formula  symmetry  theory  result
Au1 Ni3 Sn4  C2/m  PBE  density of states within about 0.2 eV of the Fermi energy 0.511 states/eV per atom
C1 Nb1 V1  P4/nmm  PBEsol  enthalpy of formation -0.52 eV per atom
BaVO2S  P4/mmm  RPBE  net magnetization 0.20 μB/atom
B2 MgAg  -  PBEsol  density of states within about 0.2 eV of the Fermi energy 0.286 states/eV per atom; ⟨vF⟩ 12.87 10⁵ m/s